{"formula": "YCI", "sg": "C2/m, monoclinic", "xc": "PBE+D3(BJ)", "heat of formation [eV/atom]": -1.10}
{"formula": "AgAsO2", "sg": "C2, monoclinic", "xc": "r2SCAN", "remark": "doubtful: it includes the strain energy of another functional's geometry", "heat of formation [eV/atom]": -0.91}
{"formula": "SrCaPt3O8", "sg": "R3m, rhombohedral", "xc": "WC", "heat of formation [eV/atom]": -1.52}
{"formula": "CaCdF4", "sg": "Pmmn, orthorhombic", "xc": "PET-MAD-S 1.6 (machine-learned potential)", "heat of formation [eV/atom]": -3.40}
{"formula": "SnSi5Ge6", "sg": "Pm, monoclinic", "xc": "LAK", "remark": "doubtful: it includes the strain energy of another functional's geometry", "heat of formation [eV/atom]": 0.09}
{"formula": "GeC7", "sg": "P-43m, cubic", "xc": "WC", "remark": "doubtful: it includes the strain energy of another functional's geometry", "heat of formation [eV/atom]": 0.71}
{"formula": "chalcopyrite silver aluminum disulfide", "xc": "WC", "remark": "doubtful: it includes the strain energy of another functional's geometry", "heat of formation [eV/atom]": -0.78}
{"formula": "yttrium(III) oxide", "sg": "P21/m, monoclinic", "xc": "revTPSS", "remark": "doubtful: it includes the strain energy of another functional's geometry", "heat of formation [eV/atom]": -3.57, "measured": "Y2O3 (C): formation enthalpy = -1905.3 kJ/mol (298 K)"}